Calculated properties

Crystal, System, Theory, Remark, Energy of reaction with all species adsorbed separately [eV]
the reaction Ru(dmbd)(CO)2* → Ru(dmbd)(CO)* + CO* on Ru/Si-terminated CsCl-type RuSi(110), "dmbd: 2,3-dimethylbutadiene", r²SCAN+rVV10//rev-vdW-DF2, this method puts whole depositions too far uphill, -0.56